formula & space group & case & method & result \\
\hline
trigonal Rh$_{2}$In$_{2}$Sn & P-3m1, trigonal & - & HISS & lowest zone-center optical phonon frequency (negative if imaginary) 117.3 cm⁻¹ \\
hexagonal Y$_{3}$Mn$_{2}$In$_{3}$ & P-62m, hexagonal & - & HSE06 & calculated VBM–CBM gap 0.00 eV \\
chalcopyrite CdGeAs2 & I-42d & - & PBEsol & cell volume per atom 25.0 Å³ per atom \\
Co2AuSn & P4/mmm & +2% biaxial strain in the (100) plane, other dimensions held & PBEsol+SOC & net magnetization 0.31 μ_B/atom \\